{"compound": "surface reaction SiH₃Cl(ad) → SiH₃(ad) + Cl(ad) on the Si termination of C54-TiSi₂(111) in the presence of 5.9 preadsorbed I atoms per nm²", "system": "supercell area of 1.36 nm²", "method": "rev-vdW-DF2", "remark": "this method missed its lab check on clean surfaces' barriers; the surface itself rearranges; the layer has a lower arrangement that the search missed; the path may rise further; only an estimate, as no saddle converged", "reverse barrier referenced to the products adsorbed separately [eV]": 0.94}
{"compound": "SiHCl₃(ads) → SiHCl₂(ads) + Cl(ads) on Si-terminated tetragonal MoSi₂(112), (CH₃)₃CN-precovered at 2.4 nm⁻²", "system": "supercell area of 1.65 nm²", "method": "rev-vdW-DF2", "remark": "this method missed its lab check on clean surfaces' barriers; the layer rearranges into a higher form than its reference, and a lower one may exist; the barrier may be too low, as DFT didn't follow the whole path", "reverse barrier referenced to the products adsorbed separately [eV]": 2.35}
{"compound": "surface reaction AlH(CH₃)₂(ads) → Al(CH₃)₂(ads) + H(ads) on Al/Rh-terminated RhAl(110) with 15.8 Rh adatoms per nm²", "system": "supercell area of 1.01 nm²", "method": "r2SCAN+rVV10//rev-vdW-DF2", "remark": "the same calculation in rev-vdW-DF2 missed its lab check on clean surfaces' barriers; an adsorbed state may be short-lived; the top lies below the separated reactants or products", "reverse barrier referenced to the products adsorbed separately [eV]": -0.09}
{"compound": "SiH₂I₂* → SiHI₂* + H* on I-precovered Ni/Si-terminated NiSi(111) (5.2 I/nm²)", "system": "supercell area of 1.16 nm²", "method": "optB88-vdW//rev-vdW-DF2", "remark": "the same calculation in rev-vdW-DF2 missed its lab check on clean surfaces' barriers; the layer rearranges into a higher form than its reference, and a lower one may exist; an adsorbed state may be short-lived", "reverse barrier referenced to the products adsorbed separately [eV]": 0.62}
{"compound": "H₂* → 2 H* on ethylbenzene-precovered Mo(321) (1.8 PhEt nm⁻²)", "system": "1.67 nm² cell, PhEt: ethylbenzene", "method": "rev-vdW-DF2", "remark": "this method missed its lab check on clean surfaces' barriers", "reverse barrier referenced to the products adsorbed separately [eV]": 1.17, "E_TS relative to the gas-phase reactant [eV]": -0.32}
{"compound": "reaction CH3* → CH2* + H* on Si-terminated NbSi2(10-12) precovered with 7.8 CH3 per nm²", "system": "supercell area of 1.53 nm²", "method": "RPBE//rev-vdW-DF2", "remark": "the surface itself rearranges; an adsorbed state may be short-lived; the layer rearranges into a higher form than its reference, and a lower one may exist; may include a further rebuilding of the surface", "reverse barrier referenced to the products adsorbed separately [eV]": 0.83}
{"compound": "dissociation of adsorbed SiHCl₃ into SiHCl₂* and Cl* on the Co/Si-terminated (100) surface of CoSi at an EtCp precoverage of 1.9 nm⁻²", "system": "supercell area of 1.56 nm²", "method": "RPBE//rev-vdW-DF2", "remark": "DFT didn't follow the whole path", "reverse barrier referenced to the products adsorbed separately [eV]": 1.45}
{"compound": "surface reaction CoCl₂(a) → CoCl(a) + Cl(a) on the Si termination of CoSi₂(111) in the presence of 16.1 preadsorbed Si atoms per nm²", "system": "supercell area of 1.12 nm²", "method": "RPBE//rev-vdW-DF2", "reverse barrier referenced to the products adsorbed separately [eV]": 1.04, "E_TS relative to the gas-phase reactant [eV]": -1.46, "coverage-induced shift of the transition-state energy from its clean-surface value, both relative to the gas phase [eV]": 0.60}
{"compound": "dissociation of adsorbed SiHCl₃ into adsorbed SiHCl₂ and adsorbed Cl on the Si-terminated (110) surface of Mo₃Si precovered with 8.9 Cl per nm²", "system": "supercell area of 1.35 nm²", "method": "RPBE//rev-vdW-DF2", "remark": "the layer rearranges into a higher form than its reference, and a lower one may exist; the saddle has no imaginary mode on a rigid slab; the surface itself rearranges; DFT didn't follow the whole path; the saddle is mainly another motion than the bond's breaking", "reverse barrier referenced to the products adsorbed separately [eV]": 0.95}
{"compound": "H elimination from adsorbed SiH₃Cl to adsorbed SiH₂Cl on Si-terminated RhSi(011) (MnP-type, lattice axes b < a < c) carrying 8.8 Cl/nm²", "system": "supercell area of 1.58 nm²", "method": "optB88-vdW//rev-vdW-DF2", "remark": "the same calculation in rev-vdW-DF2 missed its lab check on clean surfaces' barriers; the layer rearranges into a higher form than its reference, and a lower one may exist; an adsorbed state may be short-lived", "reverse barrier referenced to the products adsorbed separately [eV]": 1.19}
{"compound": "HCHO* → HCO* + H* on Ru(0001) precovered with 1.3 dmpd nm⁻²", "system": "1.59 nm² cell, dmpd: 2,4-dimethylpentadienyl", "method": "RPBE//rev-vdW-DF2", "remark": "an adsorbed state may be short-lived", "reverse barrier referenced to the products adsorbed separately [eV]": 0.68}
{"compound": "the reaction Si2H6* → SiH3SiH2* + H* on Ni-terminated δ-Ni2Si(100) (axes b < a < c) precovered with 5.7 Cl per nm²", "system": "1.05 nm² cell", "method": "optB88-vdW//rev-vdW-DF2", "remark": "the same calculation in rev-vdW-DF2 missed its lab check on clean surfaces' barriers; the layer rearranges into a higher form than its reference, and a lower one may exist; an adsorbate has partly split; the barrier may be too high, as the path starts above the reactants' lowest state; the saddle has no imaginary mode on a rigid slab", "reverse barrier referenced to the products adsorbed separately [eV]": 0.98}